First-principles data

aluminum (Al) in Fm-3m, #225, randomly placed Cu atoms on Al sites, 5.8 per 100 lattice sites by r²SCAN on PBEsol geometries -> approx. Al share of PDOS(EF) 84 %, approx. Cu share of PDOS(EF) 16 %
titanium trialuminide (Al3Ti) in I4/mmm, #139, randomly placed interstitial C atoms, D022 structure, 6.2 per 100 lattice sites by r²SCAN on PBEsol geometries -> approx. Ti share of PDOS(EF) 88 %, approx. Al share of PDOS(EF) 11 %, approx. C share of PDOS(EF) 1 %
tantalum (Ta) in Im-3m, #229, randomly placed Cu atoms on Ta sites, 3.0 per 100 lattice sites by r²SCAN on PBEsol geometries -> approx. Ta share of PDOS(EF) 99 %, approx. Cu share of PDOS(EF) 1 %
tungsten (W) in Im-3m, #229, randomly placed Ga atoms on W sites, 3.0 per 100 lattice sites by r²SCAN on PBEsol geometries -> approx. W share of PDOS(EF) 99 %, approx. Ga share of PDOS(EF) 1 %
ZrN in Fm-3m, randomly placed B atoms on N sites, 2.9 per 100 lattice sites, or 6% of the N sites by r²SCAN on PBEsol geometries -> approx. Zr share of PDOS(EF) 82 %, approx. N share of PDOS(EF) 17 %, approx. B share of PDOS(EF) 1 %
titanium disilicide (TiSi2) in Fddd, #70, randomly placed Cr atoms on Ti sites, 11.9 per 100 lattice sites, or 36% of the Ti sites, begun with parallel moments by DFT-PBEsol -> approx. Ti share of PDOS(EF) 41 %, approx. Si share of PDOS(EF) 10 %, approx. Cr share of PDOS(EF) 49 %
nickel monoaluminide (NiAl) in Pm-3m, #221, randomly placed Ga atoms on Al sites, 25.0 per 100 lattice sites, or 50% of the Al sites by r²SCAN on PBEsol geometries -> approx. Ni share of PDOS(EF) 84 %, approx. Al share of PDOS(EF) 4 %, approx. Ga share of PDOS(EF) 12 %